Calculated properties

Sb2NaTe4 (P3m1, trigonal); OFR2; electronic density of states near the Fermi level (within about 0.2 eV) 0.478 states/eV per atom
Ag2CuIn2 (I4/mmm, tetragonal); vdW-DF3-opt1; electronic density of states near the Fermi level (within about 0.2 eV) 0.344 states/eV per atom
Sb2Al2NAs3 (P-4m2, tetragonal); TM; electronic density of states near the Fermi level (within about 0.2 eV) 0.394 states/eV per atom
TiW2Re4 (I4mm); PBEsol; electronic density of states near the Fermi level (within about 0.2 eV) 0.803 states/eV per atom
TaAl2 (P6422, hexagonal); rev-vdW-DF2; electronic density of states near the Fermi level (within about 0.2 eV) 0.669 states/eV per atom
Mn3Fe2Co2 (R3m), -0.5% biaxial strain in the (0001) plane; PBEsol; electronic density of states near the Fermi level (within about 0.2 eV) 1.466 states/eV per atom; energy difference ΔE with respect to the unstrained lattice 1.100 meV per atom; average in-plane stress (tensile positive) -3.599 GPa
V3Pd2Pt (P4/mmm, tetragonal), +2.4% uniaxial strain parallel to [110]; HSE06; electronic density of states near the Fermi level (within about 0.2 eV) 0.540 states/eV per atom; energy difference ΔE with respect to the unstrained lattice 3.826 meV per atom; uniaxial stress (+ tensile, − compressive) 3.829 GPa
CoRuAl (I4mm, tetragonal); PBEsol; electronic density of states near the Fermi level (within about 0.2 eV) 0.834 states/eV per atom; ⟨vF⟩ 2.745 10⁵ m/s; electron spin polarization in an energy window around EF 4.74 %; VRH shear modulus G 105.5 GPa; Hill-averaged Young's modulus 271.9 GPa; elastic constant C11 315.9 GPa